## Ir2Mn [Cmmm], +2.4% uniaxial deformation along [010]
BEEF-vdW results
D(E) averaged from about 0.2 eV below to about 0.2 eV above E_F: 1.009 states/eV per atom
electron spin polarization in an energy window around E_F: 54.05 %
maximum site-projected spin moment: 2.942 μB
strain energy: 7.044 meV per atom
longitudinal stress in uniaxial tension (+) or compression (−): 6.857 GPa

## Sn5Mg [Cmmm]
BEEF-vdW results
D(E) averaged from about 0.2 eV below to about 0.2 eV above E_F: 0.490 states/eV per atom

## NiMo2W [I4/mmm]
HSE06 results
D(E) averaged from about 0.2 eV below to about 0.2 eV above E_F: 0.671 states/eV per atom
average band velocity magnitude at E_F: 4.441 10⁵ m/s

## Cu4Mo [R-3m], in the MoPd4 lattice
BEEF-vdW results
D(E) averaged from about 0.2 eV below to about 0.2 eV above E_F: 0.616 states/eV per atom

## YScCu6 [P4/mmm]
optB88-vdW results
D(E) averaged from about 0.2 eV below to about 0.2 eV above E_F: 0.607 states/eV per atom

## ZnAuNiY [R3m], (0001) plane strained biaxially by +2.25%
MS-PBEl results
D(E) averaged from about 0.2 eV below to about 0.2 eV above E_F: 0.576 states/eV per atom
average band velocity magnitude at E_F: 5.437 10⁵ m/s
strain energy: 10.31 meV per atom
mean biaxial stress (tension positive): 3.778 GPa

## inverse Heusler SnRuMn2 [F-43m]
r2SCAN+rVV10 results
D(E) averaged from about 0.2 eV below to about 0.2 eV above E_F: 0.307 states/eV per atom
average band velocity magnitude at E_F: 5.044 10⁵ m/s
electron spin polarization in an energy window around E_F: 72.99 %
maximum site-projected spin moment: 3.992 μB

## ZnIrTiY [F-43m]
LDA results
D(E) averaged from about 0.2 eV below to about 0.2 eV above E_F: 0.798 states/eV per atom
average band velocity magnitude at E_F: 2.784 10⁵ m/s